{"formula": "tetragonal HfTiNbSn", "sg": "P4mm, #99", "xc": "PBEsol", "electronic density of states near the Fermi level (within about 0.2 eV) [states/eV per atom]": 0.710, "mean Fermi speed [10⁵ m/s]": 3.728, "arithmetic mean of the Voigt and Reuss shear moduli [GPa]": 54.08, "aggregate Young's modulus Y (VRH) [GPa]": 142.4, "elastic modulus C11 [GPa]": 175.6, "elastic modulus C12 [GPa]": 117.1}
{"formula": "Hf3SSe2Te3", "sg": "P3m1", "case": "+1.6% biaxial strain in the (0001) plane", "xc": "LDA", "electronic density of states near the Fermi level (within about 0.2 eV) [states/eV per atom]": 0.227}
{"formula": "tetragonal LaVGeN", "sg": "P4/nmm, #129", "xc": "r2SCAN", "electronic density of states near the Fermi level (within about 0.2 eV) [states/eV per atom]": 0.431}
{"formula": "orthorhombic AgCuPdSn", "sg": "Pmmm, #47", "xc": "HSE06", "electronic density of states near the Fermi level (within about 0.2 eV) [states/eV per atom]": 0.284, "mean Fermi speed [10⁵ m/s]": 10.78}
{"formula": "Fe6Si", "sg": "R-3m", "case": "at 5 GPa", "xc": "LDA", "electronic density of states near the Fermi level (within about 0.2 eV) [states/eV per atom]": 0.881, "spin polarisation near the Fermi level [%]": 47.52, "maximum spin magnetic moment on a single atom [μ_B]": 2.265}
{"formula": "monoclinic ZnV₂Se₄", "sg": "C2/m, #12", "case": "(001) biaxial strain, ε = +1.5%", "xc": "r2SCAN", "electronic density of states near the Fermi level (within about 0.2 eV) [states/eV per atom]": 0.423, "E_strain [meV per atom]": 3.653, "mean biaxial stress (tension positive) [GPa]": 2.081}
{"formula": "Sn5SiC4", "sg": "Cm", "case": "at 4 GPa", "xc": "r2SCAN", "electronic density of states near the Fermi level (within about 0.2 eV) [states/eV per atom]": 0.310}
{"formula": "cubic Ti₃Pt", "sg": "Pm3̄n, #223", "case": "applied [110]–[001] shear of +0.75%", "xc": "optB88-vdW", "electronic density of states near the Fermi level (within about 0.2 eV) [states/eV per atom]": 1.302}
{"formula": "tetragonal Co₄PtNi₄", "sg": "I4/mmm, #139", "case": "uniaxially strained by +2.4% along [100]", "xc": "PBEsol", "electronic density of states near the Fermi level (within about 0.2 eV) [states/eV per atom]": 0.981, "spin polarisation near the Fermi level [%]": -61.62, "maximum spin magnetic moment on a single atom [μ_B]": 1.689, "E_strain [meV per atom]": 5.410, "σ_uniaxial (tensile > 0) [GPa]": 6.348}
{"formula": "AlB2-type zirconium diboride", "sg": "P6/mmm, #191", "case": "uniaxial [0001] strain of +2%, laterally clamped", "xc": "PBEsol", "electronic density of states near the Fermi level (within about 0.2 eV) [states/eV per atom]": 0.105, "E_strain [meV per atom]": 5.485, "σ_uniaxial (tensile > 0) [GPa]": 8.617}
{"formula": "Sr2CuO3", "sg": "Immm", "xc": "LDA+U", "electronic density of states near the Fermi level (within about 0.2 eV) [states/eV per atom]": 0.120}
{"formula": "tetragonal Cd₆LaSc", "sg": "P4/mmm, #123", "case": "(001) biaxial strain, ε = -1.6%", "xc": "PBEsol", "electronic density of states near the Fermi level (within about 0.2 eV) [states/eV per atom]": 0.358, "E_strain [meV per atom]": 2.046, "mean biaxial stress (tension positive) [GPa]": -1.137}
{"formula": "orthorhombic Sc₂PSe", "sg": "Pmmn, #59", "case": "ε_biax = +1.5% in the (001) plane, all other strains zero", "xc": "HSE12", "electronic density of states near the Fermi level (within about 0.2 eV) [states/eV per atom]": 0.248, "E_strain [meV per atom]": 6.475, "mean biaxial stress (tension positive) [GPa]": 3.420}
{"formula": "orthorhombic Nb₃W₂Mo₃", "sg": "Immm, #71", "case": "(001) biaxial strain, ε = -2%", "xc": "r2SCAN", "electronic density of states near the Fermi level (within about 0.2 eV) [states/eV per atom]": 0.463, "E_strain [meV per atom]": 17.90, "mean biaxial stress (tension positive) [GPa]": -9.029}
{"formula": "ZrNiSi3", "sg": "Cmmm", "xc": "BEEF-vdW", "electronic density of states near the Fermi level (within about 0.2 eV) [states/eV per atom]": 0.214}
{"formula": "rhombohedral InGa₃BBi₅", "sg": "R3m, #160", "case": "at the lattice parameters of InGa₃BSb₅", "xc": "PBEsol", "electronic density of states near the Fermi level (within about 0.2 eV) [states/eV per atom]": 0.119}
{"formula": "tetragonal Co₄Pt₅Cu", "sg": "P4/mmm, #123", "case": "(001) biaxial strain, ε = +2%", "xc": "HSE06", "electronic density of states near the Fermi level (within about 0.2 eV) [states/eV per atom]": 0.365, "spin polarisation near the Fermi level [%]": -38.68, "maximum spin magnetic moment on a single atom [μ_B]": 2.394}
{"formula": "hexagonal Ta₆FeP₂", "sg": "P6̄2m, #189", "case": "applied [11̄00]–[112̄0] shear of +2.25%", "xc": "PBEsol", "electronic density of states near the Fermi level (within about 0.2 eV) [states/eV per atom]": 0.698, "E_strain [meV per atom]": 2.592, "τ [GPa]": 2.380}
{"formula": "orthorhombic BaCeGe₂", "sg": "Cmcm, #63", "xc": "HSE06", "electronic density of states near the Fermi level (within about 0.2 eV) [states/eV per atom]": 0.392, "spin polarisation near the Fermi level [%]": 36.85, "maximum spin magnetic moment on a single atom [μ_B]": 1.060}
{"formula": "CuAlOTe", "sg": "P4/nmm", "xc": "r²SCAN+D4", "electronic density of states near the Fermi level (within about 0.2 eV) [states/eV per atom]": 0.400}
{"formula": "orthorhombic HfTiV₂Si₄", "sg": "Pmmm, #47", "xc": "HSE06", "electronic density of states near the Fermi level (within about 0.2 eV) [states/eV per atom]": 0.421}
{"formula": "cubic La₃FeIn", "sg": "Pm3̄m, #221", "xc": "PBEsol+U", "electronic density of states near the Fermi level (within about 0.2 eV) [states/eV per atom]": 0.826}
{"formula": "orthorhombic Pt₂Pd₃Ni₃", "sg": "Pmmm, #47", "xc": "HSE06", "electronic density of states near the Fermi level (within about 0.2 eV) [states/eV per atom]": 0.441, "spin polarisation near the Fermi level [%]": -47.99, "maximum spin magnetic moment on a single atom [μ_B]": 1.375}
{"formula": "cubic Sr₂Au₆Pb", "sg": "Fm3̄m, #225", "xc": "HSE06", "electronic density of states near the Fermi level (within about 0.2 eV) [states/eV per atom]": 0.317}
{"formula": "cubic TaCo₂", "sg": "Fd3̄m, #227", "case": "(001) biaxial strain, ε = -1.5%", "xc": "PBEsol", "electronic density of states near the Fermi level (within about 0.2 eV) [states/eV per atom]": 1.395, "spin polarisation near the Fermi level [%]": -14.77, "maximum spin magnetic moment on a single atom [μ_B]": 0.286, "E_strain [meV per atom]": 8.014, "mean biaxial stress (tension positive) [GPa]": -7.061}
{"formula": "tetragonal Ni₅Pd", "sg": "P4/mmm, #123", "case": "ferromagnetically ordered", "xc": "PBEsol", "electronic density of states near the Fermi level (within about 0.2 eV) [states/eV per atom]": 1.664, "spin polarisation near the Fermi level [%]": -78.28, "maximum spin magnetic moment on a single atom [μ_B]": 0.698}
{"formula": "orthorhombic TiMoGe₂Si₂", "sg": "F222, #22", "xc": "PBEsol", "electronic density of states near the Fermi level (within about 0.2 eV) [states/eV per atom]": 0.419, "arithmetic mean of the Voigt and Reuss shear moduli [GPa]": 110.3, "aggregate Young's modulus Y (VRH) [GPa]": 270.2, "VRH Poisson's ratio": 0.225, "longitudinal acoustic velocity (polycrystalline average) [km/s]": 6.826, "transverse elastic wave velocity in the polycrystal [km/s]": 4.065}
{"formula": "W2CoIrSi2", "sg": "R-3m", "xc": "r²SCAN+rVV10", "electronic density of states near the Fermi level (within about 0.2 eV) [states/eV per atom]": 0.583}
{"formula": "orthorhombic Sr₂Cu₃O₅", "sg": "Cmmm, #65", "case": "(010) biaxial strain, ε = -1%", "xc": "r2SCAN", "electronic density of states near the Fermi level (within about 0.2 eV) [states/eV per atom]": 0.306, "E_strain [meV per atom]": 1.449, "mean biaxial stress (tension positive) [GPa]": -1.770}
{"formula": "Hf2OsSi2", "sg": "C2/m", "xc": "r2SCAN", "electronic density of states near the Fermi level (within about 0.2 eV) [states/eV per atom]": 0.332}
{"formula": "NbCo2Cu", "sg": "I4/mmm", "xc": "optB86b-vdW", "electronic density of states near the Fermi level (within about 0.2 eV) [states/eV per atom]": 0.763, "mean Fermi speed [10⁵ m/s]": 3.173}
{"formula": "rhombohedral CaGe₂P₂", "sg": "R3̄m, #166", "case": "(0001) biaxial strain, ε = -0.8%", "xc": "r2SCAN", "electronic density of states near the Fermi level (within about 0.2 eV) [states/eV per atom]": 0.073, "E_strain [meV per atom]": 1.465, "mean biaxial stress (tension positive) [GPa]": -1.300}